Within HSE06, the (010) facet of Ga3NAsSb (Imm2) (slab thickness = 5.9 Å) (remark: doubtful) is found to have a work function of 4.21 eV.